First-principles data

crystal, symmetry, functional, Hill shear modulus [GPa], modulus of elasticity (Hill average) [GPa], elastic modulus C11 [GPa], elastic modulus C12 [GPa], elastic modulus C13 [GPa], elastic modulus C33 [GPa]
tetragonal Sc5SiTe4, No. 87, PET-OMAD-S (machine-learned potential), 39.37, 99.16, 148.9, 33.04, 17.16, 186.6